Calculated properties

CH₃CH₂NCH₂ surface species on a Ni₂Al₃(10-11) slab with aluminum termination
functional: optB88-vdW//rev-vdW-DF2
remark: the same calculation in rev-vdW-DF2 missed its lab check on binding energies
harmonic Gibbs free energy of adsorption at 10 Pa and 200 °C: -1.27 eV
harmonic Gibbs free energy of adsorption at 10 Pa and 300 °C: -0.99 eV
harmonic Gibbs free energy of adsorption at 10 Pa and 400 °C: -0.71 eV

ring adsorbate cyclo[CH₂CH₂CH₂CH₂CH₂CH₂CH₂CH₂] on η2-CuAl(001) (Al/Cu-terminated, b < c < a)
functional: rev-vdW-DF2
remark: this method missed its lab check on binding energies
harmonic Gibbs free energy of adsorption at 10 Pa and 200 °C: 0.62 eV
harmonic Gibbs free energy of adsorption at 10 Pa and 300 °C: 0.87 eV
harmonic Gibbs free energy of adsorption at 10 Pa and 400 °C: 1.11 eV

Al(CH3CH(CH2)CH3)3 adsorbed on Al-terminated RuAl(100)
functional: r²SCAN+rVV10//rev-vdW-DF2
remark: the same calculation in rev-vdW-DF2 missed its lab check on binding energies
harmonic Gibbs free energy of adsorption at 10 Pa and 200 °C: -0.32 eV
harmonic Gibbs free energy of adsorption at 10 Pa and 300 °C: -0.01 eV
harmonic Gibbs free energy of adsorption at 10 Pa and 400 °C: 0.30 eV

adsorbed Al(acac)Cl₂ on the aluminum-terminated (100) face of NiAl, acac: acetylacetonate
functional: optB88-vdW//rev-vdW-DF2
remark: the same calculation in rev-vdW-DF2 missed its lab check on binding energies; an adsorbate has partly split
harmonic Gibbs free energy of adsorption at 10 Pa and 200 °C: -2.18 eV
harmonic Gibbs free energy of adsorption at 10 Pa and 300 °C: -1.86 eV
harmonic Gibbs free energy of adsorption at 10 Pa and 400 °C: -1.55 eV